Computed values

ReMoS4 (space group Amm2, orthorhombic) was studied in rVV10, where its lowest optical phonon at the zone centre (negative if imaginary) equals 125.9 cm⁻¹.